Relaxed structures from a DFT study of CF2 adsorbed on fluorinated α-Al2O3(0001), with 5.1 terminal F and 5.1 bridging F per nm²

They can include metastable forms and reference structures, such as a clean host or a free molecule. Learned potentials proposed many of the starting structures, and made any amorphous part.

A slab (Al56CF30O70), relaxed in r2SCAN+rVV10 with the first 42 atoms held:
157
Lattice="12.5758 0 0 -6.2879 10.891 0 0 0 28" pbc="T T F"
F 8.126 1.446 5.001
F 3.639 3.002 5.001
F -0.848 4.56 5
F 7.23 6.113 5.001
F 2.74 7.672 5
F -1.755 9.225 5
F 6.331 10.783 5
Al 0.031 0.167 6.603
Al 8.114 1.724 6.604
Al 3.624 3.28 6.603
Al -0.867 4.836 6.604
Al 7.217 6.391 6.604
Al 2.726 7.947 6.604
Al -1.766 9.503 6.603
F 8.436 0.029 7.319
F 3.944 1.585 7.319
F -0.547 3.14 7.318
F 7.538 4.697 7.318
F 3.046 6.253 7.318
F -1.444 7.808 7.318
F 6.639 9.364 7.318
O 11.106 0.622 7.385
O 1.325 1.072 7.357
O 6.614 2.178 7.385
O 9.409 2.628 7.357
O 2.123 3.734 7.385
O 4.918 4.184 7.357
O -2.368 5.29 7.385
O 0.427 5.74 7.357
O 5.716 6.846 7.385
O -4.065 7.295 7.357
O 1.225 8.402 7.385
O 4.02 8.852 7.357
O -3.267 9.957 7.385
O -0.472 10.407 7.357
Al 5.508 1.033 8.221
Al 1.017 2.589 8.221
Al 9.102 4.145 8.221
Al 4.61 5.701 8.221
Al 0.118 7.257 8.221
Al -4.372 8.813 8.221
Al 3.712 10.369 8.221
Al 2.662 0.47 8.544
Al 10.748 2.025 8.541
Al 6.254 3.58 8.543
Al 1.765 5.137 8.542
Al -2.726 6.695 8.541
Al 5.358 8.251 8.542
Al 0.865 9.805 8.544
O 4.29 0.111 9.468
O 6.813 0.525 9.488
O 9.611 0.901 9.468
O -0.205 1.669 9.463
O 2.323 2.085 9.484
O 5.119 2.456 9.471
O 7.882 3.22 9.468
O 10.405 3.638 9.488
O 0.628 4.013 9.467
O 3.392 4.777 9.469
O 5.915 5.194 9.488
O 8.714 5.567 9.466
O -1.1 6.333 9.468
O 1.424 6.75 9.489
O 4.221 7.123 9.468
O 6.984 7.888 9.464
O -3.066 8.303 9.486
O -0.272 8.678 9.47
O 2.493 9.445 9.469
O 5.016 9.863 9.486
O -4.761 10.234 9.465
Al 0.016 0.014 10.298
Al 8.098 1.562 10.293
Al 3.606 3.118 10.299
Al -0.883 4.678 10.293
Al 7.204 6.236 10.286
Al 2.711 7.79 10.295
Al -1.786 9.346 10.301
Al 5.366 1.028 10.827
Al 0.886 2.587 10.818
Al 8.97 4.14 10.816
Al 4.477 5.698 10.819
Al -0.013 7.255 10.82
Al -4.505 8.815 10.825
Al 3.585 10.365 10.821
O 11.155 0.512 11.633
O 1.098 0.942 11.631
O 6.661 2.069 11.631
O 2.171 3.629 11.63
O 7.456 4.805 11.645
O -2.32 5.18 11.628
O 5.761 6.741 11.63
O 8.287 7.155 11.648
O 1.273 8.293 11.631
O 6.553 9.472 11.636
O -3.207 9.843 11.622
O 8.359 0.139 11.651
O 3.856 1.689 11.662
O 9.188 2.486 11.654
O -0.627 3.253 11.651
O 4.696 4.041 11.651
O 0.205 5.599 11.652
O 2.968 6.362 11.655
O -1.522 7.916 11.658
O 3.798 8.708 11.652
O -0.691 10.264 11.652
Al 2.7 0.549 12.614
Al 10.822 2.117 12.576
Al 6.32 3.68 12.572
Al 1.832 5.236 12.581
Al -2.66 6.795 12.575
Al 5.435 8.359 12.583
Al 0.931 9.905 12.577
Al 12.487 0 12.898
Al 7.972 1.559 12.886
Al 3.474 3.111 12.89
Al -1.01 4.67 12.885
Al 7.064 6.236 12.872
Al 2.582 7.786 12.888
Al -1.925 9.343 12.898
O 6.868 0.421 13.736
O 2.37 1.988 13.748
O 10.459 3.528 13.741
O 5.974 5.087 13.732
O 1.473 6.645 13.74
O 5.069 9.757 13.735
F -4.806 10.39 13.692
F 9.535 1.013 13.809
O -0.423 1.522 13.762
F 5.048 2.573 13.807
O 7.663 3.072 13.768
F 0.553 4.125 13.802
O 3.176 4.633 13.765
F 8.645 5.677 13.758
O -1.324 6.179 13.766
F 4.142 7.234 13.812
O 6.764 7.739 13.777
O -3.011 8.193 13.757
F -0.344 8.79 13.808
O 2.274 9.3 13.763
O -2.207 10.859 13.769
Al 5.367 0.878 14.512
Al 0.866 2.423 14.523
Al 8.954 3.996 14.48
Al 4.47 5.543 14.503
Al -0.034 7.098 14.505
Al 3.569 10.21 14.508
Al -4.485 8.463 14.688
F -4.646 9.466 16.014
F 5.372 1.15 16.12
F 0.821 2.727 16.124
F 8.894 4.442 16.06
F 4.51 5.814 16.113
F -0.104 7.35 16.116
F 3.546 10.469 16.118
C 8.333 7.12 16.327
F 7.365 6.659 17.014
F -3.166 7.057 17.006

A slab (Al56CF30O70), relaxed in r2SCAN+rVV10 with the first 42 atoms held:
157
Lattice="12.5758 0 0 -6.2879 10.891 0 0 0 28" pbc="T T F"
F 8.126 1.446 5.001
F 3.639 3.002 5.001
F -0.848 4.56 5
F 7.23 6.113 5.001
F 2.74 7.672 5
F -1.755 9.225 5
F 6.331 10.783 5
Al 0.031 0.167 6.603
Al 8.114 1.724 6.604
Al 3.624 3.28 6.603
Al -0.867 4.836 6.604
Al 7.217 6.391 6.604
Al 2.726 7.947 6.604
Al -1.766 9.503 6.603
F 8.436 0.029 7.319
F 3.944 1.585 7.319
F -0.547 3.14 7.318
F 7.538 4.697 7.318
F 3.046 6.253 7.318
F -1.444 7.808 7.318
F 6.639 9.364 7.318
O 11.106 0.622 7.385
O 1.325 1.072 7.357
O 6.614 2.178 7.385
O 9.409 2.628 7.357
O 2.123 3.734 7.385
O 4.918 4.184 7.357
O -2.368 5.29 7.385
O 0.427 5.74 7.357
O 5.716 6.846 7.385
O -4.065 7.295 7.357
O 1.225 8.402 7.385
O 4.02 8.852 7.357
O -3.267 9.957 7.385
O -0.472 10.407 7.357
Al 5.508 1.033 8.221
Al 1.017 2.589 8.221
Al 9.102 4.145 8.221
Al 4.61 5.701 8.221
Al 0.118 7.257 8.221
Al -4.372 8.813 8.221
Al 3.712 10.369 8.221
Al 2.661 0.469 8.543
Al 10.748 2.026 8.542
Al 6.256 3.583 8.541
Al 1.765 5.139 8.542
Al -2.728 6.693 8.544
Al 5.357 8.249 8.544
Al 0.867 9.804 8.541
O 4.289 0.109 9.468
O 6.812 0.526 9.488
O 9.611 0.902 9.468
O -0.202 1.665 9.469
O 2.322 2.082 9.488
O 5.12 2.455 9.466
O 7.883 3.221 9.468
O 10.407 3.638 9.489
O 0.628 4.011 9.467
O 3.391 4.777 9.464
O 5.917 5.191 9.486
O 8.711 5.567 9.469
O -1.101 6.333 9.469
O 1.422 6.751 9.486
O 4.221 7.123 9.465
O 6.985 7.89 9.468
O -3.068 8.304 9.488
O -0.271 8.68 9.468
O 2.49 9.448 9.463
O 5.018 9.864 9.485
O -4.762 10.235 9.47
Al 0.013 0.007 10.299
Al 8.099 1.566 10.293
Al 3.61 3.124 10.287
Al -0.882 4.679 10.295
Al 7.197 6.235 10.3
Al 2.711 7.793 10.298
Al -1.783 9.342 10.293
Al 5.377 1.029 10.817
Al 0.884 2.586 10.819
Al 8.969 4.143 10.82
Al 4.478 5.703 10.825
Al -0.008 7.253 10.821
Al -4.514 8.807 10.827
Al 3.581 10.366 10.818
O 11.153 0.517 11.63
O 3.863 1.693 11.645
O 6.663 2.068 11.628
O 2.168 3.629 11.63
O 4.694 4.044 11.648
O -2.32 5.181 11.631
O 2.96 6.36 11.635
O 5.776 6.732 11.621
O 1.274 8.291 11.632
O 3.793 8.721 11.632
O -3.22 9.848 11.631
O 8.356 0.141 11.651
O 1.103 0.929 11.651
O 9.188 2.487 11.652
O -0.625 3.25 11.655
O 7.461 4.804 11.658
O 0.205 5.596 11.652
O 8.292 7.152 11.652
O -1.522 7.918 11.651
O 6.551 9.469 11.662
O -0.693 10.266 11.654
Al 2.727 0.569 12.573
Al 10.814 2.124 12.581
Al 6.323 3.684 12.576
Al 1.841 5.247 12.582
Al -2.662 6.793 12.577
Al 5.396 8.329 12.613
Al 0.941 9.896 12.576
Al 7.973 1.558 12.885
Al 3.471 3.125 12.873
Al -1.012 4.675 12.888
Al 7.058 6.231 12.897
Al 2.605 7.779 12.898
Al -1.91 9.338 12.886
Al 6.168 10.89 12.89
O 6.866 0.416 13.741
O 2.381 1.975 13.733
O 10.455 3.533 13.74
O 1.475 6.645 13.734
F 4.177 7.275 13.693
O -3.014 8.2 13.736
O 5.064 9.766 13.748
F 9.536 1.013 13.802
O -0.417 1.521 13.765
F 5.052 2.566 13.758
O 7.659 3.068 13.766
F 0.548 4.122 13.813
O 3.17 4.628 13.776
O 5.972 5.082 13.755
F 8.639 5.678 13.808
O -1.32 6.188 13.763
O 6.775 7.747 13.768
F -0.346 8.793 13.809
O 2.272 9.301 13.762
F -4.833 10.352 13.807
O -2.218 10.852 13.768
Al 5.36 0.885 14.481
Al 0.877 2.431 14.504
Al 8.949 3.986 14.505
Al -0.024 7.098 14.508
Al -4.514 8.657 14.512
Al 3.561 10.202 14.523
Al 4.497 5.357 14.684
F 4.337 6.355 16.015
F 5.3 1.329 16.061
F 0.916 2.701 16.114
F 8.88 4.239 16.116
F -0.047 7.357 16.118
F -4.51 8.928 16.12
F 3.516 10.506 16.124
C 4.749 4.017 16.322
F 3.789 3.559 17.023
F 5.834 3.955 16.988

A slab (Al56CF30O70), relaxed in r2SCAN+rVV10 with the first 42 atoms held:
157
Lattice="12.5758 0 0 -6.2879 10.891 0 0 0 28" pbc="T T F"
F 8.126 1.446 5.001
F 3.639 3.002 5.001
F -0.848 4.56 5
F 7.23 6.113 5.001
F 2.74 7.672 5
F -1.755 9.225 5
F 6.331 10.783 5
Al 0.031 0.167 6.603
Al 8.114 1.724 6.604
Al 3.624 3.28 6.603
Al -0.867 4.836 6.604
Al 7.217 6.391 6.604
Al 2.726 7.947 6.604
Al -1.766 9.503 6.603
F 8.436 0.029 7.319
F 3.944 1.585 7.319
F -0.547 3.14 7.318
F 7.538 4.697 7.318
F 3.046 6.253 7.318
F -1.444 7.808 7.318
F 6.639 9.364 7.318
O 11.106 0.622 7.385
O 1.325 1.072 7.357
O 6.614 2.178 7.385
O 9.409 2.628 7.357
O 2.123 3.734 7.385
O 4.918 4.184 7.357
O -2.368 5.29 7.385
O 0.427 5.74 7.357
O 5.716 6.846 7.385
O -4.065 7.295 7.357
O 1.225 8.402 7.385
O 4.02 8.852 7.357
O -3.267 9.957 7.385
O -0.472 10.407 7.357
Al 5.508 1.033 8.221
Al 1.017 2.589 8.221
Al 9.102 4.145 8.221
Al 4.61 5.701 8.221
Al 0.118 7.257 8.221
Al -4.372 8.813 8.221
Al 3.712 10.369 8.221
Al 2.663 0.47 8.542
Al 10.747 2.026 8.543
Al 6.256 3.582 8.541
Al 1.764 5.138 8.541
Al -2.727 6.693 8.541
Al 5.357 8.25 8.544
Al 0.867 9.804 8.543
O 4.288 0.112 9.464
O 6.814 0.525 9.484
O 9.614 0.899 9.471
O -0.205 1.663 9.471
O 2.321 2.083 9.486
O 5.117 2.457 9.464
O 7.883 3.22 9.466
O 10.406 3.637 9.487
O 0.627 4.011 9.464
O 3.39 4.781 9.464
O 5.916 5.194 9.484
O 8.713 5.566 9.464
O -1.101 6.333 9.465
O 1.423 6.75 9.486
O 4.221 7.13 9.473
O 6.984 7.891 9.468
O -3.068 8.305 9.484
O -0.271 8.68 9.464
O 2.497 9.444 9.477
O 5.016 9.86 9.494
O -4.763 10.234 9.468
Al 0.015 0.007 10.292
Al 8.099 1.563 10.29
Al 3.606 3.126 10.293
Al -0.883 4.678 10.295
Al 7.203 6.232 10.292
Al 2.706 7.787 10.305
Al -1.784 9.345 10.291
Al 5.37 1.037 10.815
Al 0.885 2.591 10.819
Al 8.972 4.14 10.819
Al 4.477 5.701 10.819
Al -0.012 7.254 10.817
Al -4.506 8.808 10.823
Al 3.58 10.366 10.84
O 8.351 0.144 11.65
O 1.109 0.93 11.641
O 3.862 1.699 11.647
O 6.659 2.074 11.62
O -0.629 3.255 11.643
O 2.17 3.632 11.623
O 4.693 4.045 11.642
O 7.459 4.802 11.646
O -2.318 5.182 11.626
O 0.206 5.601 11.645
O 2.969 6.377 11.644
O 5.773 6.732 11.622
O 8.295 7.148 11.639
O -1.522 7.92 11.643
O 1.278 8.299 11.619
O -3.218 9.85 11.623
O -0.7 10.268 11.636
O 11.15 0.503 11.659
O 9.19 2.482 11.65
O 3.806 8.73 11.7
O 6.553 9.475 11.664
Al 0.906 9.911 12.546
Al 2.738 0.571 12.585
Al 10.816 2.128 12.582
Al 6.311 3.683 12.577
Al 1.835 5.252 12.575
Al -2.655 6.792 12.574
Al 5.443 8.316 12.589
Al 12.498 0.039 12.883
Al 7.961 1.578 12.878
Al 3.473 3.124 12.887
Al -1.012 4.673 12.89
Al 7.086 6.21 12.885
Al 2.581 7.817 12.911
Al -1.919 9.34 12.887
O 6.851 0.429 13.723
O -0.41 1.554 13.732
O 2.369 1.983 13.733
O 10.449 3.532 13.73
O 5.957 5.09 13.727
O 1.474 6.654 13.728
O -3.019 8.195 13.723
F 5.043 2.575 13.789
O 7.65 3.089 13.752
F 0.554 4.134 13.799
O 3.171 4.642 13.752
F 8.645 5.671 13.799
O -1.317 6.189 13.759
F 4.154 7.231 13.769
O 6.794 7.72 13.753
F -0.378 8.791 13.797
O 2.165 9.302 13.787
O 5.219 9.729 13.809
F -4.792 10.359 13.785
O -2.208 10.861 13.753
F 9.443 1.031 13.876
Al 5.357 0.882 14.528
Al 0.872 2.44 14.523
Al 8.949 3.977 14.517
Al 4.462 5.543 14.517
Al -0.028 7.105 14.508
Al -4.51 8.647 14.516
Al 2.825 10.414 14.966
C 4.73 9.853 15.157
F 4.924 8.647 15.758
F 5.595 10.699 15.787
F 5.276 1.19 16.121
F 0.842 2.726 16.123
F 8.942 4.243 16.121
F 4.424 5.777 16.125
F -0.01 7.4 16.109
F -4.491 8.916 16.119
F 8.242 0.107 16.219
